According to DFT-r2SCAN, an O atom (bonded to 1 Ga and 3 Zn; 3.10 Å from the defect) at an O vacancy (charge +2; the missing O was bonded to 2 Ga and 1 Zn; nearest metals Zn at 2.6 Å, Ga at 2.9 Å, Ga at 3.0 Å, Zn at 3.1 Å and Zn at 3.2 Å) in amorphous oxide with a metal composition of In:Ga:Zn = 1:1:2 (remark: not checked against measurements; a learned potential made the glass; includes a lasting rearrangement of the glass; without the cell's charged background, about 0.2 eV higher per unit of positive charge; with the core hole its sign may differ) has an initial-state contribution to the O 1s binding energy shift from the average over O atoms in the defect-free film of 0.29 eV and an O 1s BE shift (initial state only, same atom, defective minus pristine) of 0.14 eV.
At the PBEsol on r²SCAN geometries level, a substitutional Bi impurity at the Si site (Bi_Si) in Ni2Si (dinickel silicide) [Pnma] (remark: not checked against measurements) shows a Bi impurity formation energy, referenced to bulk Bi and bulk Si of 3.82 eV.
According to HISS + one-dimensional multiphonon theory with HSE06 coupling, P on N's site next to interstitial F in wurtzite GaN [P63mc] (net spin 1 μB at charge 0 and 0 μB at charge -1) (remark: one charge is never the lowest (negative U); such values missed their lab check badly, and real capture can be far faster) has a direct non-radiative multiphonon capture cross-section for electrons at 300 K, defect initially in charge state 0 of 3.3e-20 cm² and a hole trapping cross-section at 300 K, direct multiphonon mechanism, trap charge -1 before capture of 6.8e-15 cm².
At the PBEsol ΔSCF on r²SCAN+rVV10 geometries level, an N atom (in C6H18N3Sn; bonded to 2 C and Sn; one of 3 alike) of the adsorbed product of the step Si-H* + Sn(NMe2)4 → Si-Sn(NMe2)3* + HNMe2 on Si0.5Ge0.5(100)-(2×1), with one H on each dimer atom (coverage 0.82 per nm²) (remark: its lab check passed, but had no case like this; one random arrangement of the alloy; the product may have lower forms) shows a N 1s BE (vs. E_vac of the adsorbate-free surface, one-point calibration to experiment) of 402.18 eV.
At the r²SCAN on r²SCAN+rVV10 geometries level, the reaction Si-C + H2S → Si-SH + H-C of one molecule with one Si-C bond in amorphous SiOCN with 11% H (modelled as Si40O40N18C10H14) (at one 1.86 Å bond picked as typical, with the attacked Si bonded to 2 O, 1 N and 1 C, and the leaving C to 2 H and 2 Si at angles of 109°, 110° and 112° to the bond) (remark: the same calculation in r2SCAN+rVV10 missed its lab check on reaction energies; the glass is a bond-switching model) shows a reaction energy relative to the gas-phase molecule and the pristine glass (negative = exothermic) of 0.43 eV.
According to r²SCAN+rVV10, the band of the antisymmetric deformation of CH3 bonded to C (4 modes per cell) at the reacting site after the step Ru(dmbd)(CO)3 → Ru(dmbd)(CO)2* + CO (dmbd = 2,3-dimethylbutadiene) on β-Si3N4(0001) covered with NH2 (6.0 nm⁻²) and NH (6.0 nm⁻²) (in-plane cell area of 1.5 nm²) (remark: the product may have lower forms) has a contribution of the assigned motion to the band of 75 %.
At the r²SCAN with half a core hole level, an O atom (of a hydroxyl; neighbours In at 2.20 Å (which has 6 O), In at 2.22 Å (6 O); H at 0.974 Å; 0.97 Å from the defect) at interstitial H (charge +1; as a hydroxyl; nearest metals Ga at 2.6 Å, In at 2.7 Å, In at 2.7 Å, Zn at 3.2 Å and Ga at 3.2 Å) in amorphous In-Ga-Zn oxide (In:Ga:Zn = 2:3:1) (1 eV broadening, energy scale calibrated to ZnO's measured peak) (remark: not checked against measurements; a learned potential made the glass; includes a lasting rearrangement of the glass) shows an O K-edge σ_abs at peak 1 of 2 of 0.74 Mb and an oxygen K-edge photoabsorption cross section at peak 2 of 2 of 1.27 Mb.
According to PBE0-D3(BJ) on r²SCAN+rVV10 geometries, the reaction Si-O + H2 → Si-H + H-O of one molecule with one Si-O bond in non-crystalline SiO2 of normal mass density from a bond-switching simulation (one bond selected for low ETS, r = 1.64 Å, CN(attacked Si) = 4 O, CN(leaving O) = 2 Si, θ(Si–O–Si) = 129°) (remark: the glass is a bond-switching model) has a calculated Γ-point band gap of the cell before the molecule is introduced of 8.31 eV, a calculated zone-centre energy gap of the cell before the neighbouring molecule reacts of 8.36 eV, a calculated supercell bandgap at the Γ point in the transition state of 7.72 eV and a calculated zone-centre energy gap of the cell at the product geometry of 8.12 eV.